[r2SCAN] Mn substituting for Al at the Σ11 (113)[1-10] symmetric tilt grain boundary of L1₂ Al3Sc, solute concentration per unit boundary area: 0.9 nm⁻²: smallest distance between an manganese atom and any aluminum atom = 2.82 Å, smallest distance between an manganese atom and any scandium atom = 2.93 Å, Bader charge of the Mn solute = -0.31 e, Δδ_n (normal expansion, relative to clean GB) = 0.00 Å, magnetic moment of the Mn solute = 3.79 μB